{"formula": "orthorhombic VO2", "sg": "Pnma", "xc": "PBE+D2", "magnetic moment [Bohr magnetons per atom]": 0.33}
{"formula": "Fe3Al3Te4O4", "sg": "R3m", "xc": "DFT (PBE)", "magnetic moment [Bohr magnetons per atom]": 0.70}
{"formula": "tetragonal WVN2", "sg": "P4/mmm", "xc": "DFT (r2SCAN)", "remark": "doubtful", "magnetic moment [Bohr magnetons per atom]": 0.31}
{"formula": "trigonal MgCoO2", "sg": "P3m1", "xc": "DFT (r2SCAN)", "remark": "not the ground state", "magnetic moment [Bohr magnetons per atom]": 0.75}
{"formula": "hexagonal CoAl7", "sg": "P-6m2", "xc": "DFT (PBE)", "magnetic moment [Bohr magnetons per atom]": 0.05}
{"formula": "orthorhombic CdCoO2", "sg": "Pmc21", "case": "spins alternating (100) planes", "xc": "DFT (PBE)", "magnetic moment [Bohr magnetons per atom]": 0.00}
{"formula": "rhombohedral CaFe2TiO6", "sg": "R3", "xc": "DFT (PBEsol)", "magnetic moment [Bohr magnetons per atom]": 0.00}
{"formula": "orthorhombic MnFePdPt", "sg": "Pmm2", "case": "on the lattice of MnFePdNi", "xc": "WC", "magnetic moment [Bohr magnetons per atom]": 1.62}